Computed values

1. Mo substituting for Si at the (211) twin boundary in C11b WSi2, substituted for Si where the boundary is most open, one solute atom per 0.85 nm² of grain boundary: r²SCAN (remark: not checked against measurements) energy of the segregated solute minus that of the solute on a substitutional site in bulk WSi2 -3.26 eV